{"compound": "monoclinic GaAlN2O8", "space_group": "C2, monoclinic", "system": "+1.6% biaxial strain in the (001) plane, other dimensions held", "method": "mBJ", "calculated Eg (direct) [eV]": 6.810}
{"compound": "trigonal Zn2SSe", "space_group": "P3m1, trigonal", "system": "+1% biaxial strain in the (11-20) plane", "method": "GLLB-SC", "calculated Eg (direct) [eV]": 2.409}
{"compound": "MgLa2TiO6", "space_group": "R-3", "method": "HSE06", "calculated Eg (direct) [eV]": 4.927}
{"compound": "orthorhombic SnS", "space_group": "Pnma, orthorhombic", "experimental value": "smallest direct gap = 1.3 eV (orthorhombic, bulk)", "method": "PBEsol", "calculated Eg (direct) [eV]": 0.793}